Calculated properties

formula  space group  theory  bulk modulus [GPa]
Zr3TiTa4Ge4  Amm2  PET-OMat-S (machine-learned potential)  148